Simulation summary

formula & symmetry & theory & result \\
\hline
HfP2S7 & Fddd & r²SCAN+rVV10 & shortest P–S bond length 2.01 Å; shortest Hf–S bond length 2.61 Å \\
C14H10N4O6Zn & P-1 & r²SCAN+rVV10 & shortest O–H bond length 0.98 Å; shortest C–H bond length 1.08 Å; shortest C–N bond length 1.16 Å; shortest C–O bond length 1.24 Å; first-neighbor distance r(C–C) 1.38 Å; shortest Zn–O bond length 2.10 Å \\
BaPt2In2 & P4/nmm & r2SCAN & shortest Pt–In bond length 2.71 Å; shortest Ba–Pt bond length 3.48 Å \\
Ti3InN & Cmcm & r2SCAN & shortest Ti–N bond length 2.05 Å; shortest Ti–In bond length 2.83 Å \\
YTaGe & P4/nmm & r2SCAN & shortest Ta–Ge bond length 2.77 Å; shortest Y–Ge bond length 2.96 Å \\
BaSrAgAu & Amm2 & r2SCAN & shortest Ag–Au bond length 2.95 Å; shortest Sr–Ag bond length 3.31 Å; shortest Ba–Ag bond length 3.42 Å \\
Lu2Sc3S6 & C2/m & r2SCAN & shortest Sc–S bond length 2.58 Å; shortest Lu–S bond length 2.64 Å \\
TlVAsI6 & P312 & r²SCAN+U+rVV10 & shortest V–I bond length 2.85 Å; shortest As–I bond length 2.87 Å; shortest Tl–I bond length 3.40 Å \\
face-centered cubic holmium & - & r2SCAN & first-neighbor distance r(Ho–Ho) 3.52 Å \\
C2H5FeN2O3S & C2/c & r²SCAN+rVV10 & shortest O–H bond length 0.98 Å; shortest C–H bond length 1.09 Å; shortest O–N bond length 1.16 Å; shortest Fe–N bond length 1.64 Å; shortest C–S bond length 1.82 Å \\
LaScPd4 & Cmcm & r2SCAN & shortest Sc–Pd bond length 2.75 Å; first-neighbor distance r(Pd–Pd) 2.78 Å; shortest La–Pd bond length 2.92 Å \\
NiV2Te6 & C2/m & r²SCAN+rVV10 & shortest Ni–Te bond length 2.47 Å; shortest V–Te bond length 2.71 Å \\
Na3InF6 (sodium hexafluoroindate) & R-3 & r2SCAN & shortest In–F bond length 2.08 Å; shortest Na–F bond length 2.23 Å \\
Cs3Ce3SnSe8 & R-3m & r²SCAN+rVV10 & shortest Sn–Se bond length 2.84 Å; shortest Ce–Se bond length 2.94 Å; shortest Cs–Se bond length 3.60 Å \\
YIn5 & Cmmm & r2SCAN & first-neighbor distance r(In–In) 3.21 Å; shortest Y–In bond length 3.30 Å \\
Sc6Co16Si7 & Fm-3m & r2SCAN & shortest Co–Si bond length 2.32 Å; shortest Sc–Co bond length 2.68 Å \\
K2LiMnO4 & C2/m & r²SCAN+U & shortest Mn–O bond length 1.69 Å; shortest Li–O bond length 1.93 Å; shortest K–O bond length 2.64 Å \\
Zr8Co2Ni & C2/m & r2SCAN & shortest Zr–Co bond length 2.37 Å; shortest Zr–Ni bond length 2.68 Å \\
CaSbO3 & R3 & r2SCAN & shortest Sb–O bond length 1.98 Å; shortest Ca–O bond length 2.22 Å \\
CaPb(CO3)2 & R-3 & r2SCAN & shortest C–O bond length 1.29 Å; shortest Ca–O bond length 2.33 Å; shortest Pb–O bond length 2.59 Å \\
Sr3Ce2UAs6 & C2/m & r²SCAN+rVV10 & shortest U–As bond length 2.85 Å; shortest Ce–As bond length 2.97 Å; shortest Sr–As bond length 3.14 Å \\
Hf2N2S & P63/mmc & r2SCAN & shortest Hf–N bond length 2.11 Å; shortest Hf–S bond length 2.80 Å \\
C4H12Cl4N2Pt & Cmce & r²SCAN+rVV10 & shortest N–H bond length 1.03 Å; shortest H–C bond length 1.09 Å; shortest Pt–Cl bond length 2.31 Å \\
Zr2FeGe2 & C2/m & r2SCAN & shortest Fe–Ge bond length 2.34 Å; shortest Zr–Ge bond length 2.76 Å \\
NbIr3In2 & P4/mmm & r2SCAN & shortest Nb–Ir bond length 2.77 Å; shortest Ir–In bond length 2.79 Å \\
Fr2MnBr6 & Fm-3m & r²SCAN+U+rVV10 & shortest Mn–Br bond length 2.49 Å; shortest Fr–Br bond length 3.79 Å \\
Tl3Sc2SbS6 & C2/m & r2SCAN & shortest Sc–S bond length 2.61 Å; shortest Sb–S bond length 2.72 Å; shortest Tl–S bond length 3.15 Å \\
NbNiRh & Amm2 & r2SCAN & shortest Nb–Ni bond length 2.58 Å; shortest Nb–Rh bond length 2.64 Å; shortest Ni–Rh bond length 2.64 Å \\
K4HgSb2 & R-3m & r²SCAN+rVV10 & shortest Hg–Sb bond length 2.65 Å; shortest K–Sb bond length 3.50 Å \\
Li2CdMnF6 & R3 & r²SCAN+U & shortest Li–F bond length 1.93 Å; shortest Mn–F bond length 2.09 Å; shortest Cd–F bond length 2.18 Å \\
Y3Cu2Al7 & R-3m & r2SCAN & shortest Cu–Al bond length 2.51 Å; first-neighbor distance r(Al–Al) 2.69 Å; shortest Y–Cu bond length 3.16 Å; shortest Y–Al bond length 3.18 Å \\
C12H12F4I2N2 & P-1 & r²SCAN+rVV10 & shortest C–H bond length 1.09 Å; shortest C–F bond length 1.34 Å; first-neighbor distance r(C–C) 1.39 Å; shortest C–N bond length 1.47 Å; shortest C–I bond length 2.13 Å \\